First-principles data

formula, system, method, remark, result
(001)Si/SiO₂ structure, O atom (bonded to 1 C at 1.42 Å and 1 Si at 1.61 Å with an angle of 121°; bonded to the added C; 3.9 Å into the amorphous SiO2 from the interface) at an O dangling bond (backed by one Si) with added CH3 (charge 0; 4.8 Å into the amorphous SiO2 from the interface) in a stack, r2SCAN ΔSCF on HSE06 geometries, atoms' shifts narrowly missed their lab check; one small model of the interface, core-level O 1s binding-energy shift (relative to the same atom without the defect) -0.17 eV
tetragonal TiSrO₃, "La_Sr-V_Ti pair, charge -3, atom: O with 1 Ti at 1.80 Å, 1 La at 2.51 Å and 3 Sr at 2.52 to 2.84 Å, 2.1 Å from the defect", PBEsol ΔSCF on r2SCAN geometries, such values missed their lab check, core-level O 1s binding-energy shift (relative to the same site in the perfect crystal) -0.41 eV; core-level O 1s binding-energy shift (relative to the mean over O's sites in the perfect crystal) -0.42 eV